Calculated properties

DFT (PBEsol) run on Pd5ZnP (P4/mmm) (remark: not checked against measurements) finished: ballistic conductance per area (across the (001) plane) = 0.576 ×10¹⁵ S/m², ballistic conductance per area (across the (100) plane) = 0.447 ×10¹⁵ S/m², ballistic conductance per area (across the (110) plane) = 0.488 ×10¹⁵ S/m², ballistic conductance per area (across the (101) plane) = 0.512 ×10¹⁵ S/m², ballistic conductance per area (across the (111) plane) = 0.510 ×10¹⁵ S/m², ballistic conductance per area (mean over all planes) = 0.520 ×10¹⁵ S/m²
TASK on r2SCAN geometries run on Ti-substituted SnO2 (P42/mnm, Sn-site dopant fraction x = 6.25%, N_Ti = 1.7×10²¹ cm⁻³), periodic dopants in charge state q = 0, undoped lattice parameters from r2SCAN, w/o SOC (remark: not checked against measurements) finished: band velocity relative to the undoped band's (corrected for the array's band folding, conduction band, at the level that one electron per dopant would reach) = 0.97, spectral weight kept by the unfolded band (conduction band, at the level that one electron per dopant would reach) = 89 %, share of the band on Ti (conduction band, at the level that one electron per dopant would reach) = 3.9 %, share of the band on the replaced atom before doping (conduction band, at the level that one electron per dopant would reach) = 3.3 %
rev-vdW-DF2//PBE0-D3(BJ) run on gas-phase reaction Al(EtCp)I2 → AlHI2 + cyclo[C(CHCH3)CHCHCHCH] (remark: not checked against measurements) finished: reaction enthalpy at 298 K = 165.0 kJ/mol
rev-vdW-DF2 run on CH2 on Ir(111) with one fcc-hollow O per four surface Ir atoms in a (2×2) arrangement, coverage 0.98 per nm², reacted: split into CH (on Ir and O) and H (on Ir), 1 C-H bond opened (remark: not checked against measurements; other products may be lower) finished: reactive adsorption energy from the gas (negative if exothermic) = -4.72 eV
r2SCAN-D4//ωB97X-D3(BJ) run on gas-phase electron-impact dissociative ionization e + CF2ClI → CF2Cl⁺ + I + 2e finished: thermochemical threshold energy at 0 K = 10.51 eV
optB88-vdW on rev-vdW-DF2 geometries run on clean Mo(110) single-crystal surface, ordered monolayer of the carboxylic acid C7H6O2 (R-COOH → RCOO* + ½ H2, R = phenyl), surface density 4.09 molecules per nm², 2 in each cell (remark: not checked against measurements; noisy by about 0.05 eV) finished: work function of the uncoated surface = 4.85 eV
transition-state theory on r2SCAN+rVV10 run on amorphous SiO2 surface bearing 4.1 OH groups per nm², tricarbonyl(1,3-cyclohexadiene)ruthenium adsorbed on a full inhibitor layer of (dimethylamino)trimethylsilane (bound by SiMe3(NMe2) + H* → SiC3H9* + C2H7N; 2.8 per nm²), surface cell area 1.45 nm² (remark: not checked against measurements; one patch of a glass that a learned potential made; the slab has a lower form; with estimated vibrations) finished: log10 of the rate constant of molecular desorption in s⁻¹ (150 °C) = 12.8
ωB97X-D3(BJ) run on gaseous AsH2(vinyl)⁺, doublet, cation of: vinylarsine finished: zero-point energy = 1.587 eV, lowest harmonic wavenumber = 225 cm-1, highest harmonic wavenumber = 3262 cm-1